Computed values

| crystal | functional | remark | result |
|---|---|---|---|
| an adatom of F on free-standing monolayer 2H-MoTe2 | HSE06 hybrid DFT | - | most stable charge with Fermi level in mid gap -1 e; highest stable charge 1 e; lowest stable charge -1 e |
| Hf_Se defect in a free-standing 1T-HfSe2 monolayer | r2SCAN+rVV10 | a further charge may be stable | most stable charge with Fermi level in mid gap 1 e |
| an adatom of Ti on free-standing monolayer 2H-WS2 | r2SCAN+rVV10 | - | most stable charge with Fermi level in mid gap 1 e |
| S-for-Mo substitution in a freestanding 2H-phase MoS2 monolayer | rev-vdW-DF2 | - | most stable charge with Fermi level in mid gap 0.00 e |